Simulation summary

We ran r2SCAN meta-GGA on SrGaPO (P3m1) (at the lattice parameters of BaGaPO) (remark: doubtful: two programs disagree under PBEsol) and found that its ⟨d⟩ from the Sr site to its 3 NNs is 2.495 Å.